tetragonal TiGa₂Al (I4/mmm)
functional: DFT-r2SCAN
mean Bader basin volume V_Bader of Ti: 11.6 Å^3
mean Bader basin volume V_Bader of Ga: 17.8 Å^3
mean Bader basin volume V_Bader of Al: 14.1 Å^3

cubic Fr₂NaSbCl₆ (Fm3̄m)
functional: r2SCAN+rVV10 shifted to the HSE06 gap
threshold energy for direct absorption of 10 per micrometer: 4.16 eV
optical absorption coefficient for vertical transitions at a wavelength of 589 nm: 0.00 per μm
η_max of an ideal 0.5 μm thick solar cell (direct transitions only): 0.0 %